1. gas-phase dissociation YCl3(OMe2) → YCl2(OMe2) + Cl: B2GP-PLYP-D3(BJ)//ωB97X-D3(BJ) (remark: not checked against measurements) bond dissociation energy D_0 5.66 eV
2. gas-phase dissociation Ir(EtCp)(C2H4) → Ir(EtCp) + C2H4: PBE0-D3(BJ)//ωB97X-D3(BJ) (remark: not checked against measurements) bond dissociation energy D_0 3.09 eV
3. the gas-phase dissociation WO2(OH) → WO2 + OH: r2SCAN-D4//ωB97X-D3(BJ) (remark: not checked against measurements) bond dissociation energy D_0 5.34 eV
4. the gas-phase dissociation GaH(OMe)2 → Ga(OMe)2 + H: CCSD(T)//ωB97X-D3(BJ) (remark: not checked against measurements) bond dissociation energy D_0 3.46 eV
5. gas-phase dissociation NMe2Pr → (CH3)2NCH2CH2 + CH3, parent molecule: N,N-dimethylpropylamine: CCSD(T)//ωB97X-D3(BJ) (remark: not checked against measurements) bond dissociation energy D_0 3.76 eV
6. gas-phase dissociation PdCl2(PMe3) → PdCl2 + PMe3: B2GP-PLYP-D3(BJ)//ωB97X-D3(BJ) (remark: not checked against measurements) bond dissociation energy D_0 3.51 eV
7. the gas-phase dissociation HfCl2(NEt2) → HfCl(NEt2) + Cl: r2SCAN-D4//ωB97X-D3(BJ) (remark: not checked against measurements; the spin-orbit correction may lower a closed shell slightly too much) bond dissociation energy D_0 5.47 eV
8. gas-phase dissociation Si(NEtMe)(OMe)3 → Si(NEtMe)(OMe)2 + OCH3: PBE0-D3(BJ)//ωB97X-D3(BJ) (remark: not checked against measurements) bond dissociation energy D_0 4.95 eV
9. gas-phase dissociation HfCl2(OMe)2 → HfCl(OMe)2 + Cl: r2SCAN-D4//ωB97X-D3(BJ) (remark: not checked against measurements) bond dissociation energy D_0 5.32 eV
10. gas-phase dissociation InBr3(PMe3) → InBr3 + PMe3: B2GP-PLYP-D3(BJ)//ωB97X-D3(BJ) (remark: not checked against measurements) bond dissociation energy D_0 1.57 eV
11. gas-phase dissociation Zn(OH)(iPr-amd) → Zn(iPr-amd) + OH, iPr-amd: N,N'-diisopropylacetamidinato: r2SCAN-D4//ωB97X-D3(BJ) (remark: not checked against measurements) bond dissociation energy D_0 4.15 eV
12. cleavage of the GeF₂–OH bond in gas-phase GeF₂(OH): r2SCAN-D4//ωB97X-D3(BJ) (remark: not checked against measurements) bond dissociation energy D_0 2.05 eV
13. reaction MoSCl(g) → MoCl(g) + S(g): PBE0-D3(BJ)//ωB97X-D3(BJ) (remark: not checked against measurements) bond dissociation energy D_0 4.31 eV
14. the gas-phase dissociation SiH2Cl2 → SiH2Cl + Cl: r2SCAN-D4//ωB97X-D3(BJ) (remark: not checked against measurements) bond dissociation energy D_0 4.61 eV
15. the gas-phase dissociation H2SO4 → SO2(OH) + OH, parent molecule: sulfuric acid: r2SCAN-D4//ωB97X-D3(BJ) (remark: not checked against measurements) bond dissociation energy D_0 3.61 eV
16. gas-phase dissociation BMe(NEt2) → B(NEt2) + CH3: B2GP-PLYP-D3(BJ)//ωB97X-D3(BJ) (remark: not checked against measurements) bond dissociation energy D_0 2.92 eV
17. the gas-phase dissociation GeHF2 → GeHF + F: ωB97M-V//ωB97X-D3(BJ) (remark: not checked against measurements) bond dissociation energy D_0 3.76 eV
18. reaction HfHF(g) → HfH(g) + F(g): r2SCAN-D4//ωB97X-D3(BJ) (remark: not checked against measurements) bond dissociation energy D_0 6.91 eV
19. gas-phase dissociation Si(OMe)3(OtBu) → Si(OMe)2(OtBu) + OCH3: B2GP-PLYP-D3(BJ)//ωB97X-D3(BJ) (remark: not checked against measurements) bond dissociation energy D_0 5.33 eV
20. reaction GeHI(g) → GeH(g) + I(g): CCSD(T)//ωB97X-D3(BJ) (remark: not checked against measurements) bond dissociation energy D_0 2.73 eV
21. gas-phase dissociation TeH(NEtMe) → Te(NEtMe) + H: B2GP-PLYP-D3(BJ)//ωB97X-D3(BJ) (remark: not checked against measurements) bond dissociation energy D_0 2.40 eV
22. cleavage of the Ir(SiH₃)–CO bond in gas-phase Ir(SiH₃)(CO): CCSD(T)//ωB97X-D3(BJ) (remark: not checked against measurements; includes a large, rough spin-orbit shift) bond dissociation energy D_0 2.53 eV
23. gas-phase dissociation AlMe2(OSiMe3) → AlMe2 + OSiMe3: r2SCAN-D4//ωB97X-D3(BJ) (remark: not checked against measurements) bond dissociation energy D_0 5.60 eV
24. cleavage of the WCl–OH bond in gas-phase WCl(OH): r2SCAN-D4//ωB97X-D3(BJ) (remark: not checked against measurements; a ground state's spin is unsure) bond dissociation energy D_0 4.64 eV
25. reaction FeCl₂(CO)(g) → FeCl(CO)(g) + Cl(g): PBE0-D3(BJ)//ωB97X-D3(BJ) (remark: not checked against measurements) bond dissociation energy D_0 3.52 eV
26. reaction VOF₂(g) → VOF(g) + F(g): ωB97M-V//ωB97X-D3(BJ) (remark: not checked against measurements; unsure, as CCSD(T) disagrees) bond dissociation energy D_0 5.45 eV
27. (InI₃)2(g) → 2 InI₃(g): PBE0-D3(BJ)//ωB97X-D3(BJ) (remark: not checked against measurements) bond dissociation energy D_0 1.06 eV
28. the gas-phase dissociation TaH2Cl → TaH2 + Cl: r2SCAN-D4//ωB97X-D3(BJ) (remark: not checked against measurements; a ground state's spin is unsure) bond dissociation energy D_0 5.27 eV
29. gas-phase dissociation Hf(CF3)(OMe)3 → Hf(OMe)3 + CF3: ωB97M-V//ωB97X-D3(BJ) (remark: not checked against measurements) bond dissociation energy D_0 3.63 eV
30. reaction MoOCl₂(g) → MoOCl(g) + Cl(g): PBE0-D3(BJ)//ωB97X-D3(BJ) (remark: not checked against measurements) bond dissociation energy D_0 4.38 eV
31. reaction H₂CN(g) → CH₂(g) + N(g), parent molecule: methaniminyl radical: ωB97M-V//ωB97X-D3(BJ) (remark: not checked against measurements) bond dissociation energy D_0 6.50 eV
32. cleavage of the CoCl–CO bond in gas-phase CoCl(CO): PBE0-D3(BJ)//ωB97X-D3(BJ) (remark: not checked against measurements) bond dissociation energy D_0 1.95 eV